DFT results

According to HSE06, Mn on Ti's site in rutile TiO2 in P42/mnm (charge +1, spin 2, about C1 symmetry, nucleus: O with 3 Ti at 1.94 to 1.99 Å, 4.13 Å from the atom with the most spin, mean of 4 alike) (remark: a lower, rearranged state exists) has a local p-channel spin population (PAW-sphere projection) of 0.019 electrons. At the HSE06 level, N on O's site next to a vacancy of O in cubic Y2O3 in Ia-3 (charge +2, spin 1/2, about C1 symmetry, nucleus: N with 4 Y at 2.21 to 2.89 Å, part of the defect and with the most spin) shows a local p-channel spin population (PAW-sphere projection) of 0.530 electrons. According to HSE06, Ca on Hf's site next to N on O's site in monoclinic HfO2 in P21/c (charge +2, spin 1/2, on the O site with 3 Hf at a mean 2.08 Å, about C1 symmetry, nucleus: O with 3 Hf at 2.05 to 2.12 Å, 2.59 Å from the atom with the most spin) has a local p-channel spin population (PAW-sphere projection) of 0.017 electrons. At the HSE06 level, a substitutional magnesium impurity at the aluminum site next to a substitutional zirconium impurity at the aluminum site in wurtzite aluminium nitride (charge +1, spin 1/2, about Cs symmetry, nucleus: N with 4 Al at 1.89 Å, 2.89 Å from the atom with the most spin, mean of 2 alike) shows a local p-channel spin population (PAW-sphere projection) of 0.045 electrons. At the HSE06 level, a substitutional sulfur impurity at the oxygen site next to a substitutional tin impurity at the silicon site in alpha-quartz silicon(IV) oxide (charge +1, spin 1/2, about C1 symmetry, nucleus: O with 2 Si at 1.62 Å, 3.3 Å from the atom with the most spin) shows a local p-channel spin population (PAW-sphere projection) of 0.009 electrons. At the HSE06 level, a substitutional sulfur impurity at the oxygen site next to a substitutional sulfur impurity at the oxygen site in wurtzite zinc monoxide in P6_3mc (charge +1, spin 1/2, about Cs symmetry, nucleus: O with 4 Zn at 1.93 to 1.99 Å, 3.36 Å from the atom with the most spin, mean of 2 alike) (remark: this charge is never the stable one) shows a local p-channel spin population (PAW-sphere projection) of 0.035 electrons. According to HSE06, La on Al's site next to La on Al's site in α-Al2O3 in R-3c (charge +1, spin 1/2, about C1 symmetry, nucleus: O with 2 Al at 1.88 to 1.94 Å and 2 La at 2.20 to 2.41 Å, 2.16 Å from the atom with the most spin) has a local p-channel spin population (PAW-sphere projection) of 0.342 electrons. According to HSE06, a substitutional carbon impurity at the boron site next to a substitutional oxygen impurity at the nitrogen site in cubic boron nitride (charge -1, spin 1/2, about Cs symmetry, nucleus: O with 3 B at 1.46 to 1.52 Å, part of the defect, 2.1 Å from the atom with the most spin) has a local p-channel spin population (PAW-sphere projection) of 0.043 electrons.